First-principles data

## GeN4Si2 [I-42d, #122], V_{Si}^{0} defect, calculated in a cell of 28 atoms
DFT (LDA) results
calculated widest band gap in the vicinity of the Fermi level: 2.433 eV
calculated HOMO-LUMO gap: 0.000 eV

## ordered Ta0.75Nb0.25 [Fm-3m, #225]
WC results
average DOS within approximately ±0.4 eV of the Fermi level: 1.332 states/eV per atom